## RuAl (Pm-3m), P on Ru's site
PBEsol results
remark: not checked against measurements
ΔE_f relative to the most stable P site (Ru-rich limit set by E_f = 0 for a native defect): 3.51 eV
ΔE_f relative to the most stable P site (Al-rich limit set by E_f = 0 for a native defect): 1.24 eV
formation energy relative to the most stable P site, at the midpoint of the chemical potential range: 2.37 eV